Compound & Symmetry & Theory & Mean interatomic distance between oxygen and its 3 nearest neighbouring atoms [Å] & Mean interatomic distance between sulfur and its 3 nearest neighbouring atoms [Å] \\
\hline
ZrTi3SO7 & Cm & PBEsol & 2.027 & 2.347 \\